formula	case	method	remark	result
surface decomposition of CH3CHCHC* to CH2CHCHC* + H* on the Al termination of Al3Ti(110)	-	optB88-vdW//rev-vdW-DF2	not checked against measurements	reaction energy (each species adsorbed separately) 0.31 eV
elementary step SiI2* → SiI* + I* on the Si termination of C54-TiSi2(111) at 17.6 nm⁻² Si precoverage	1.36 nm² cell	RPBE//rev-vdW-DF2	not checked against measurements; the surface itself rearranges; the layer rearranges into a lower form than its reference; the layer has a lower arrangement that the search missed; the search may have missed a lower arrangement of the layer	reaction energy (each species adsorbed separately) -0.26 eV
surface decomposition of SiBr2I* to SiBrI* + Br* on the Si termination of NbSi2(10-12)	-	rev-vdW-DF2	not checked against measurements	reaction energy (each species adsorbed separately) -0.42 eV
non-crystalline SiO2 with 4.1 surface OH groups per square nanometer	reaction O-[C4H12NSi]* + Ru(dmpd)2 → O-Ru(dmpd)* + [C4H12NSi]dmpd (Ru(dmpd)2 = bis(2,4-dimethylpentadienyl)ruthenium) at a full inhibitor layer of bis(dimethylamino)dimethylsilane (bound by SiMe2(NMe2)2 + H* → SiC4H12N* + C2H7N; 2.1 per nm²), 1.45 nm² cell	rev-vdW-DF2//r2SCAN+rVV10	not checked against measurements; one patch of a glass that a learned potential made; the slab has a lower form	reaction energy (from the separated reactants to the adsorbed products) 2.05 eV; reaction energy (from the separated reactants to the separated products) 2.47 eV
breakdown of CCCCC already adsorbed on iridium (111) into CCC* and C2*	-	r2SCAN+rVV10//rev-vdW-DF2	not checked against measurements	reaction energy (each species adsorbed separately) 0.11 eV
CH3CHCHC_ads → CH2CHCHC_ads + H_ads on aluminum-terminated theta-phase CuAl2(001)	-	optB88-vdW//rev-vdW-DF2	not checked against measurements	reaction energy (each species adsorbed separately) 0.17 eV
Si40C44H60 model of a-SiC:H at 42 at% H	reaction Si-H + HF → Si-F + H2 of one molecule with one Si-H bond, at one 1.49 Å bond picked for a low transition state, with the attacked Si bonded to H at 1.49, C at 1.85, C at 1.93 and C at 1.97 Å, and the leaving H to 1 Si	r2SCAN+rVV10	this method missed its lab check on reaction energies; the glass is a bond-switching model	reaction energy (from the free gas and the empty glass, with the by-product removed to the gas, negative if favourable) -1.43 eV
CH3CHC(O)CHCHC + O → CH2CHC(O)CHCHC + OH reaction with all species adsorbed on Rh(211)	-	rev-vdW-DF2	not checked against measurements	reaction energy (each species adsorbed separately) -0.50 eV
CH3CH + O → CH3C + OH reaction with all species adsorbed on Mo(111)	-	RPBE//rev-vdW-DF2	not checked against measurements	reaction energy (each species adsorbed separately) 0.00 eV
Ru(dmbd)(CO)2* on a-HfO2 (6.7 OH per nm²), formed via Ru(dmbd)(CO)3 → Ru(dmbd)(CO)2* + CO	reaction Ru(dmbd)(CO)2* + H2 → Ru(dmbd)(CO)(H2)* + CO, 1.19 nm² cell	ωB97M-V//r2SCAN+rVV10	not checked against measurements; one patch of a glass that a learned potential made; the precursor's own reaction is doubtful	reaction energy (from the separated reactants to the adsorbed products) 0.79 eV; reaction energy (from the separated reactants to the separated products) 0.98 eV; desorption energy of the gaseous product 0.20 eV
elementary step CH3CC* → CH2CC* + H* on the N-terminated (10-11) surface of ε-phase TaN	-	rev-vdW-DF2	not checked against measurements	reaction energy (each species adsorbed separately) -0.78 eV
the reaction CHOH* → CH* + OH* on Ru(0001)	-	rev-vdW-DF2	not checked against measurements	reaction energy (each species adsorbed separately) -1.23 eV
fivefold site on the (01-12) surface of GaF3	ligand transfer F* + TiCl4 → Cl* + TiFCl3, which hands Cl to a top Ga atom (originally bonded to 5 F), 2.01 nm² cell	r2SCAN+rVV10	not checked against measurements; the ligand ends on another atom	reaction energy (from the separated reactants to the separated products) -0.42 eV; desorption energy of the gaseous product 0.58 eV
a-Si3N4 with an areal density of 4.3 per nm² for NH2 and 4.3 per nm² for NH	reaction N-H* + MoCl5 → N-MoCl4* + HCl at a full inhibitor layer of butanoic acid (bound by nPrCOOH + NH2* → C4H7O2* + NH3; 4.3 per nm²), 1.16 nm² cell	rev-vdW-DF2//r2SCAN+rVV10	not checked against measurements; its edge-sharing tetrahedra may be unusually reactive; one patch of a glass that a learned potential made; the separated products may be too high; the slab has a lower form	reaction energy (from the separated reactants to the separated products) 0.02 eV
Si(100)-(2×1):NH2,H (one pair per dimer, NH2 confined to one side of the dimer row)	reaction NH2* + BuSH → SBu* + NH3 (BuSH = butanethiol), 1.18 nm² cell	HSE06-D3(BJ)//r2SCAN+rVV10	not checked against measurements	reaction energy (from the separated reactants to the adsorbed products) -0.93 eV; reaction energy (from the separated reactants to the separated products) -0.60 eV; desorption energy of the gaseous product 0.33 eV
dissociation of adsorbed C2H6 into 2 adsorbed CH3 on the Al-terminated Al3Ta(110) surface	-	rev-vdW-DF2	not checked against measurements	reaction energy (each species adsorbed separately) 0.16 eV